DFT results

Task: estimate the r2SCAN+rVV10 result for TiCl4 adsorbed on a full inhibitor layer of acetic acid (bound by AcOH + OH* → C2H3O2* + H2O; 4.1 per nm²), less one molecule per cell, on a-TiO$_2$ (4.1 OH/nm²) (1.46 nm² supercell) (remark: not checked against measurements; one patch of a glass that a learned potential made).
Answer: E$_{ads}$ of the molecule (negative = bound) -0.82 eV

Task: estimate the DD-PBE0 result for an O$_2$ molecule at an interstitial site in amorphous InGaZnO with an In:Ga:Zn ratio of 1:3:2 (at a site beside a void where it rests at charge 0 as a triplet O2 molecule, with O bonded to In at 2.39 Å, and O bonded to Zn at 2.41 Å, Fermi level at the conduction band minimum, against O2 gas) (remark: a learned potential made the glass; not checked against measurements, and a related check on crystals missed; without dispersion; one site in one model).
Answer: energy of formation for charge state 0 1.72 eV, energy of formation for charge state -1 -0.03 eV and energy of formation for charge state -2 -1.35 eV

Task: estimate the LDA result for polar orthorhombic (Pca21) HfO$_2$ with Gd on 6.25% of the cation sites and Ta on 6.25% of the cation sites (zero external stress, random alloy modelled by one Hf$_{28}$Gd$_2$Ta$_2$O$_{64}$ SQS).
Answer: tr(ε^S)/3 (static, relative) 21.9, long-axis (a) static dielectric constant, strain-clamped 19.6, ε$_{22}$(0), electronic plus ionic, at fixed strain 24.5 and polar-axis (c) static dielectric constant, strain-clamped 21.6

Task: estimate the PBE0-D3(BJ)/SMD//B3LYP-D4 result for H$_3$O⁺-promoted acid hydrolysis of the Si–N bond at the Si(NH$_2$)$_2$-NH unit of the silicon nitride model ring Si(NH$_2$)$_2$NH(SiH$_2$NH)$_2$ in water (associative pathway, 3 additional explicit waters, etchant concentration 1 mol/L) (remark: this method missed its lab check).
Answer: ΔG(separated reactants → adduct IM3) at 25 °C -59.1 kJ mol⁻¹, relative Gibbs energy of intermediate 4 (adduct, 25 °C, separated reactants taken as zero) 0.6 kJ mol⁻¹, G$_{rel}$ of the 5th intermediate (adduct, T = 25 °C, referenced to separated reactants) -16.0 kJ mol⁻¹, TS6 Gibbs energy vs. free reactants (Si-N bond rupture, 25 °C) -9.7 kJ mol⁻¹ and ΔG of the product complex vs. separated reactants (25 °C) -108.6 kJ mol⁻¹

Q: What does r2SCAN give for an O atom (neighbours In at 2.10 Å (which has 5 O), In at 2.17 Å (5 O), In at 2.26 Å (6 O), In at 2.35 Å (6 O); 2.31 Å from the defect) at an O vacancy (charge +2; the missing O was bonded to 2 In and 2 Ga; nearest metals In at 2.3 Å, Ga at 2.5 Å, In at 2.6 Å, Ga at 3.0 Å and Ga at 3.3 Å) in low-density amorphous structure of InGaZnO$_4$ at 5.53 grams per cubic centimetre (remark: not checked against measurements; a learned potential made the glass; without the cell's charged background, about 0.2 eV higher per unit of positive charge; with the core hole its sign may differ)?
A: The ΔE$_B$(O 1s, initial state) with respect to the pristine-film O average is 0.66 eV and the initial-state chemical shift of the O 1s XPS binding energy from the same atom's defect-free value is 0.61 eV.

Q: What does PBEsol ΔSCF on r2SCAN geometries give for the Sn$_{Hf}$–F$_{i}$ center in m-hafnium oxide (charge -1, atom: O with 2 Hf at 2.04 to 2.05 Å and 1 Sn at 2.15 Å, 2.2 Å from the defect) (remark: such values missed their lab check)?
A: The O 1s core-level shift relative to the same site in the perfect crystal is -0.35 eV and the O 1s core-level shift with respect to the site-averaged pristine bulk value is -0.59 eV.

Q: What does scalar-relativistic r2SCAN give for a two-atom system of uncharged As and Rb in free space (lowest-energy electronic state found)?
A: The HOMO level at 0.3 Å separation is -4.10 eV, the HOMO level at 0.35 Å separation is -4.34 eV, the HOMO level at 0.4 Å separation is -2.31 eV, the HOMO level at 0.45 Å separation is -3.59 eV, the HOMO level at 0.5 Å separation is -4.20 eV and the HOMO level at 0.6 Å separation is -3.80 eV.

Task: estimate the rev-vdW-DF2 result for the reaction B2* → 2 B* on Ru/Si-terminated CsCl-type RuSi(110).
Answer: breaking B–B bond length in the transition state 2.71 Å, imaginary frequency of the transition state (magnitude, rigid slab) 102 cm-1, Bader charge on the adsorbate in the transition state (net) -1.20 e and ZPE(TS) − ZPE(reactant state) -0.03 eV

Task: estimate the PBEsol result for rhodium cluster containing 6 atoms, supported on platinum(111) (before reaction with the surface) (remark: the same calculation in r2SCAN+rVV10 missed its lab check; the program warned about an electronic state; its magnetic state differs between methods).
Answer: energy of the heaped or upright form less the flat-lying form 0.96 eV

Task: estimate the r2SCAN+rVV10 result for anatase-phase TiO$_2$ with 2 Mg substituted for Ti and 2 O atoms removed in a cell of 8 formula units (most stable configuration found, fully relaxed cell, P21 symmetry) (remark: not checked against measurements; the anatase cell is probably only metastable; the anatase cell is partly reconstructed).
Answer: mean bond distance around Ti 1.875 Å, shortest Ti–ligand distance 1.788 Å, effective coordination number (ECoN) of Ti 4.6, largest Ti displacement magnitude u$_{max}$ from ideal positions 0.86 Å, mean bond distance around Mg 2.073 Å and shortest Mg–ligand distance 1.958 Å

Q: What does r2SCAN+rVV10 give for a 5-atom W cluster on bare WC(0001), ending in W (minimum-energy configuration found, non-reacted with the surface) (remark: this method missed its lab check; the program warned about an electronic state)?
A: The binding energy of one atom to the rest of the adsorbed cluster, relative to an isolated adatom (positive if bound) is 0.53 eV.

Task: estimate the BEEF-vdW on rescaled rev-vdW-DF2 geometries result for Zn in place of one Si atom 4.1 Å below the Si-terminated NbSi2(10-12) surface (remark: the same calculation in rev-vdW-DF2 missed its lab check on pure metals).
Answer: reaction energy ΔE for host + Zn(s) → Zn-substituted host + Si(s) 1.20 eV

Task: estimate the PBEsol on r2SCAN+rVV10 geometries result for (001)-oriented polar orthorhombic Hf$_{0.5}$Zr$_{0.5}$O$_2$ (space group Pca2_1) between short-circuited (110)-oriented tungsten electrodes (8 cation planes thick, ordered alloy, bcc W strained to fit the film, abrupt single-domain model, polarization counted from cubic fluorite, with 1/6 O removed for each outermost cation at its top interface, polarized toward the top interface) (remark: not checked against measurements; includes any change in the interface's reconstruction).
Answer: reduction energy of the stoichiometric interface (relative to O$_2$ at 0 K, uncorrected) 4.54 eV per O removed

Q: What does PBE0-D3(BJ)//ωB97X-D3(BJ) give for the oxidative addition reaction Mo(CO)5 + HI → MoHI(CO)5 in the gas phase (remark: the same calculation in ωB97M-V missed its lab check on activation energies; part of the path wasn't followed, so the barrier may be higher; one step's saddle wasn't found in DFT)?
A: The enthalpy of the singlet transition state for step 2 of 2 relative to the separated reactants at 298 K is -69.9 kJ mol⁻¹.

Q: What does ωB97M-V/SMD//B3LYP-D4 give for the second transition state in the aqueous cleavage of the Si-N bond of Si(OH)3-N(SiH3)2 (a cluster model of silicon nitride) by HF with H3O⁺ (3 further explicit waters, etchant at 1 mol/L, its parts already together, associative path; at this point: Si-N breaks)?
A: The bond order (Wiberg) of the Si–N linkage to the departing fragment is 0.20, the IAO atomic charge at the Si centre is 1.95 e and the IAO charge on the leaving N is -1.14 e.

Task: estimate the PBEsol ΔSCF on r2SCAN geometries result for a Si$_{C}$ center in 4H-silicon carbide (4H polytype, charge 0, on the C site with 4 Si at 1.89 Å, atom: Si with 4 Si at 2.15 Å, part of the defect) (remark: such values missed their lab check; the frozen core may make Si's shifts 10 to 20% too large).
Answer: Si 2p core-level shift with respect to the site-averaged pristine bulk value -2.84 eV